First-principles data

HISS run on interstitial O2 in amorphous In-Ga-O (In:Ga = 1:5), void-adjacent site where it sits as triplet O2 in charge state 0, neither O bonded to a metal, E_F at the CBM, relative to O2 gas (remark: a learned potential made the glass; not checked against measurements, and a related check on crystals missed; without dispersion; one site in one model) finished: formation energy of the defect in the 0 charge state = 0.78 eV, formation energy of the defect in the -1 charge state = -0.69 eV